First-principles data

We ran r2SCAN on a disordered solid solution of V0.5Ti0.5Au4 in I4/m, No. 87 and found that its ΔE_mix is -0.6 meV per atom, its Ω (regular solution model) is -0.012 eV per shared site, its mass per unit volume is 16.38 g/cc and its deviation from Vegard's law, (V − V_Vegard)/V_Vegard is -0.2 %.
When a disordered solid solution of Nb1.5V0.5GaC in P63/mmc, No. 194 is calculated with r2SCAN, the ΔE_mix is 23.1 meV per atom, the Ω (regular solution model) is 0.246 eV per shared site, the mass per unit volume is 7.40 g/cc and the deviation from Vegard's law, (V − V_Vegard)/V_Vegard is 0.6 %.
We ran r2SCAN on a disordered solid solution of Cu1.267Ag0.733ZnSnS4 in I-42m, No. 121 and found that its ΔE_mix is 7.9 meV per atom, its Ω (regular solution model) is 0.136 eV per shared site, its mass per unit volume is 4.69 g/cc and its deviation from Vegard's law, (V − V_Vegard)/V_Vegard is -0.2 %.
We ran r2SCAN on a disordered solid solution of Cu2Cd0.75Fe0.25GeSe4 in I-42m, No. 121 and found that its ΔE_mix is 2.0 meV per atom, its Ω (regular solution model) is 0.083 eV per shared site, its mass per unit volume is 5.61 g/cc and its deviation from Vegard's law, (V − V_Vegard)/V_Vegard is 0.0 %.
When a disordered solid solution of Pb0.121Cd0.879Te in F-43m, No. 216 is calculated with r2SCAN+rVV10 (remark: The cell didn't keep the structure that is given, since its atoms moved up to 1.0 Å from their sites and it was strained by 4%, so its values are those of a distorted form), the ΔE_mix is 11.3 meV per atom, the Ω (regular solution model) is 0.212 eV per shared site, the mass per unit volume is 5.95 g/cc and the deviation from Vegard's law, (V − V_Vegard)/V_Vegard is -2.3 %.
When a disordered solid solution of Zn0.743Cd0.257Te in F-43m, No. 216 is calculated with r2SCAN+rVV10, the ΔE_mix is 8.1 meV per atom, the Ω (regular solution model) is 0.085 eV per shared site, the mass per unit volume is 5.74 g/cc and the deviation from Vegard's law, (V − V_Vegard)/V_Vegard is -0.2 %.
When a disordered solid solution of GdLaCuO4 in I4/mmm, No. 139 is calculated with r2SCAN, the ΔE_mix is 7.9 meV per atom, the Ω (regular solution model) is 0.110 eV per shared site, the total spin moment per atom is 0.00 μB/atom, the mass per unit volume is 7.40 g/cc and the deviation from Vegard's law, (V − V_Vegard)/V_Vegard is 0.2 %.
When a disordered solid solution of Sc1.25In0.75O3 in Ia-3, No. 206 is calculated with r2SCAN, the ΔE_mix is 24.4 meV per atom, the Ω (regular solution model) is 0.260 eV per shared site, the mass per unit volume is 5.11 g/cc and the deviation from Vegard's law, (V − V_Vegard)/V_Vegard is 0.3 %.
We ran r2SCAN+U on a disordered solid solution of Ti0.1V0.9O2 in Pnma, No. 62 and found that its ΔE_mix is -19.0 meV per atom, its Ω (regular solution model) is -0.634 eV per shared site, its total spin moment per atom is 0.30 μB/atom, its mass per unit volume is 4.23 g/cc and its deviation from Vegard's law, (V − V_Vegard)/V_Vegard is 0.5 %.
When a disordered solid solution of Cd0.75Fe0.25Pt in P4/mmm, No. 123 is calculated with r2SCAN, the ΔE_mix is 48.6 meV per atom, the Ω (regular solution model) is 0.518 eV per shared site, the total spin moment per atom is 0.48 μB/atom, the mass per unit volume is 14.91 g/cc and the deviation from Vegard's law, (V − V_Vegard)/V_Vegard is 0.8 %.
When a disordered solid solution of Mg0.25Zn0.75V2O4 in I41/a, No. 88 is calculated with r2SCAN+U, the ΔE_mix is -0.3 meV per atom, the Ω (regular solution model) is -0.012 eV per shared site, the total spin moment per atom is 0.00 μB/atom, the mass per unit volume is 4.93 g/cc and the deviation from Vegard's law, (V − V_Vegard)/V_Vegard is 0.0 %.
When a disordered solid solution of AgGa0.375Al0.625Se2 in I-42d, No. 122 is calculated with r2SCAN, the ΔE_mix is 0.8 meV per atom, the Ω (regular solution model) is 0.013 eV per shared site, the mass per unit volume is 5.19 g/cc and the deviation from Vegard's law, (V − V_Vegard)/V_Vegard is 0.0 %.
When a disordered solid solution of SnSe0.375S0.625 in Pnma, No. 62 is calculated with r2SCAN+rVV10, the ΔE_mix is 3.9 meV per atom, the Ω (regular solution model) is 0.034 eV per shared site, the mass per unit volume is 5.45 g/cc and the deviation from Vegard's law, (V − V_Vegard)/V_Vegard is 0.4 %.
We ran r2SCAN on a disordered solid solution of Y0.5Gd1.5BiO2 in I4/mmm, No. 139 and found that its ΔE_mix is 0.7 meV per atom, its Ω (regular solution model) is 0.009 eV per shared site, its mass per unit volume is 8.36 g/cc and its deviation from Vegard's law, (V − V_Vegard)/V_Vegard is 0.2 %.
We ran r2SCAN on a disordered solid solution of Cu2Cd0.75Mn0.25GeS4 in Pmn21, No. 31 and found that its ΔE_mix is 1.0 meV per atom, its Ω (regular solution model) is 0.041 eV per shared site, its total spin moment per atom is 0.00 μB/atom, its mass per unit volume is 4.51 g/cc and its deviation from Vegard's law, (V − V_Vegard)/V_Vegard is 0.0 %.
When a random alloy of Zr0.952Mo0.048S2 in P-3m1 is calculated with r2SCAN+rVV10, the ΔE_mix is 12.3 meV per atom, the Ω (regular solution model) is 0.813 eV per shared site, the total spin moment per atom is 0.03 μB/atom, the mass per unit volume is 3.80 g/cc and the deviation from Vegard's law, (V − V_Vegard)/V_Vegard is 0.3 %.
When a disordered solid solution of LuBiSn2O7 in Fd-3m, No. 227 is calculated with r2SCAN (remark: The cell didn't keep the structure that is given, since the atoms of one kind of site moved 0.22 Å together, so its values are those of a distorted form), the ΔE_mix is -4.5 meV per atom, the Ω (regular solution model) is -0.100 eV per shared site, the mass per unit volume is 8.41 g/cc and the deviation from Vegard's law, (V − V_Vegard)/V_Vegard is 1.1 %.
We ran r2SCAN on a disordered solid solution of Ca1.8Sr0.2CuO3 in Immm, No. 71 and found that its ΔE_mix is 6.0 meV per atom, its Ω (regular solution model) is 0.202 eV per shared site, its total spin moment per atom is 0.00 μB/atom, its mass per unit volume is 4.41 g/cc and its deviation from Vegard's law, (V − V_Vegard)/V_Vegard is 0.1 %.
When a disordered solid solution of CoZr0.267Al0.733 in Pm-3m, No. 221 is calculated with r2SCAN, the ΔE_mix is 55.6 meV per atom, the Ω (regular solution model) is 0.568 eV per shared site, the mass per unit volume is 6.69 g/cc and the deviation from Vegard's law, (V − V_Vegard)/V_Vegard is 1.2 %.
When a random alloy of MnCo0.5Ni0.5Si in Pnma is calculated with r2SCAN, the ΔE_mix is 12.2 meV per atom, the Ω (regular solution model) is 0.146 eV per shared site, the total spin moment per atom is 1.15 μB/atom, the mass per unit volume is 6.58 g/cc and the deviation from Vegard's law, (V − V_Vegard)/V_Vegard is -0.4 %.
We ran r2SCAN on a disordered solid solution of Ta0.75Nb0.25FeP in Pnma, No. 62 and found that its ΔE_mix is -0.6 meV per atom, its Ω (regular solution model) is -0.009 eV per shared site, its mass per unit volume is 10.91 g/cc and its deviation from Vegard's law, (V − V_Vegard)/V_Vegard is 0.0 %.
When a random alloy of CaV0.75Rh0.25O3 in Pnma is calculated with r2SCAN+U, the ΔE_mix is -18.8 meV per atom, the Ω (regular solution model) is -0.502 eV per shared site, the total spin moment per atom is 0.10 μB/atom, the mass per unit volume is 4.65 g/cc and the deviation from Vegard's law, (V − V_Vegard)/V_Vegard is -0.2 %.
When a disordered solid solution of AlN0.077As0.923 in F-43m, No. 216 is calculated with r2SCAN, the ΔE_mix is 74.2 meV per atom, the Ω (regular solution model) is 2.090 eV per shared site, the mass per unit volume is 3.74 g/cc and the deviation from Vegard's law, (V − V_Vegard)/V_Vegard is -0.5 %.
We ran r2SCAN on a disordered solid solution of SrRuAsO6 in P-31m, No. 162 and found that its ΔE_mix is 9.5 meV per atom, its Ω (regular solution model) is 0.171 eV per shared site, its mass per unit volume is 5.04 g/cc and its deviation from Vegard's law, (V − V_Vegard)/V_Vegard is 0.3 %.
When a disordered solid solution of Zr0.37Hf0.63Se2 in P-3m1, No. 164 is calculated with r2SCAN+rVV10, the ΔE_mix is 0.4 meV per atom, the Ω (regular solution model) is 0.005 eV per shared site, the mass per unit volume is 6.64 g/cc and the deviation from Vegard's law, (V − V_Vegard)/V_Vegard is 0.0 %.
When a disordered solid solution of Ni3Si0.75Sn0.25 in Pm-3m, No. 221 is calculated with r2SCAN, the ΔE_mix is 22.2 meV per atom, the Ω (regular solution model) is 0.474 eV per shared site, the mass per unit volume is 8.60 g/cc and the deviation from Vegard's law, (V − V_Vegard)/V_Vegard is 0.4 %.
We ran r2SCAN on a random alloy of SrW0.25Mo0.75O4 in I41/a and found that its ΔE_mix is 0.0 meV per atom, its Ω (regular solution model) is 0.002 eV per shared site, its mass per unit volume is 5.10 g/cc and its deviation from Vegard's law, (V − V_Vegard)/V_Vegard is 0.0 %.
We ran r2SCAN on a random alloy of Ti1.167V3.833Te4 in I4/m (remark: The cell didn't keep the structure that is given, since the atoms of one kind of site moved 0.19 Å together and it was strained by 4%, so its values are those of a distorted form) and found that its ΔE_mix is 25.7 meV per atom, its Ω (regular solution model) is 0.259 eV per shared site, its mass per unit volume is 6.31 g/cc and its deviation from Vegard's law, (V − V_Vegard)/V_Vegard is 0.3 %.
We ran r2SCAN on a disordered solid solution of CaFe2Cu2Al8 in I4/mmm, No. 139 and found that its ΔE_mix is 10.2 meV per atom, its Ω (regular solution model) is 0.133 eV per shared site, its total spin moment per atom is 0.28 μB/atom, its mass per unit volume is 4.23 g/cc and its deviation from Vegard's law, (V − V_Vegard)/V_Vegard is -0.2 %.
When a disordered solid solution of GdCr0.25Ti0.75O3 in Pnma, No. 62 is calculated with r2SCAN+U, the ΔE_mix is 3.4 meV per atom, the Ω (regular solution model) is 0.092 eV per shared site, the total spin moment per atom is 1.10 μB/atom, the mass per unit volume is 7.21 g/cc and the deviation from Vegard's law, (V − V_Vegard)/V_Vegard is 0.1 %.
We ran r2SCAN+rVV10 on a random alloy of Pb0.867Cr0.133Te in Fm-3m and found that its ΔE_mix is 38.6 meV per atom, its Ω (regular solution model) is 0.668 eV per shared site, its total spin moment per atom is 0.27 μB/atom, its mass per unit volume is 7.94 g/cc and its deviation from Vegard's law, (V − V_Vegard)/V_Vegard is 0.8 %.
When a disordered solid solution of Zr0.25Sc0.75Al3 in Pm-3m, No. 221 is calculated with r2SCAN, the ΔE_mix is -4.0 meV per atom, the Ω (regular solution model) is -0.085 eV per shared site, the mass per unit volume is 3.35 g/cc and the deviation from Vegard's law, (V − V_Vegard)/V_Vegard is -0.1 %.